First-principles data

Ca1 La3 Mn4 O12 (Pm, no. 6) was studied in DFT-HSE06, where its magnitude of the largest Mn magnetic moment within atomic spheres equals 3.33 Bohr magnetons. Experiment gives La0.75Ca0.25MnO3 (alloy) an ordered moment of 3.5 μB (for Mn, 20 K, neutron powder diffraction). Within DFT-r2SCAN, La2Zn6Si3 (P-62m) is found to have a solar absorptivity of the opaque material of 43 %, a VLT (10 nm film) of 12 %, a hyperbolic bandwidth of 0.00 eV and an average imaginary part of the interband relative permittivity (800–2500 nm) of 26. Within r²SCAN+rVV10, Cr1 Se4 Ti1 (P2/m, no. 10) is found to have a Cr local moment of 2.64 Bohr magnetons and a Ti local moment of 0.06 Bohr magnetons. Within r²SCAN+U, B2 K2 O6 U1 (R-3m, no. 166) is found to have a magnitude of the U spin magnetic moment with spin-orbit coupling of 1.58 Bohr magnetons and a spin contribution to the total magnetic moment with SOC of 1.90 μB per formula unit.